First-principles data

According to DFT (r2SCAN), Cr16SiC4 in C2/m has an E_form of 0.07 eV atom⁻¹.

At the hybrid DFT (HSE06) level, CeAgBr6 in P-1 shows a calculated direct gap Eg^dir of 1.01 eV.

At the DFT (r2SCAN) level, Na3TbDy2O6 in C2/m shows a m*h,b of 2.6 mₑ, a mh* along a of 2.6 mₑ and a mh* (⊥ ab plane) of 4.3 mₑ.

At the DFT (r2SCAN) level, ZrPd2Al3 in P6/mmm shows a volume per atom of 16.4 Å3/atom.

At the DFT (r2SCAN) level, BaPt3GaSi in Cmcm shows a volume per atom of 22.1 Å3/atom.

At the DFT (r2SCAN) level, Yb2LuBiO6 in P2_1/c shows a calculated direct gap Eg^dir of 0.18 eV and a calculated band gap with SOC of 0.18 eV.

At the DFT (r2SCAN) level, SrCu2O3 in Cmmm shows an unsigned quadrupole coupling constant (QCC) of Cu of 13.5 MHz and a position of the highest-frequency peak in the copper NQR spectrum of 7.15 MHz.

Measurements on SrY2S4 (orthorhombic, Pnma) find a band gap of 3.1 eV. At the hybrid DFT (HSE06) level, SrY2S4 in I-42d shows a calculated energy band gap of 3.14 eV.

At the r²SCAN+U level, Fe7(AsO4)6 in P-1 shows an elastic constant C44 of 43.0 GPa, an elastic constant C55 of 45.3 GPa, an elastic constant C66 of 43.8 GPa, an elastic constant C14 of -8.0 GPa, an elastic constant C15 of -12.2 GPa and an elastic constant C16 of -2.0 GPa.

At the DFT (r2SCAN) level, Ca2AgAu3Zn4 in P-4m2 shows an absorptive part of the interband relative permittivity at 3 eV of 3.9 and an absorptive part of the interband relative permittivity at 5 eV of 5.5.

According to DFT (r2SCAN), La5Al in C2/m has an elastic constant C11 of 41.8 GPa, an elastic constant C12 of 11.5 GPa, an elastic constant C13 of 13.8 GPa, an elastic constant C22 of 50.5 GPa, an elastic constant C23 of 21.6 GPa and an elastic constant C33 of 43.0 GPa.

According to r²SCAN+rVV10, LiBaCeSe3 in Cmcm has a volume per atom of 28.0 Å3/atom.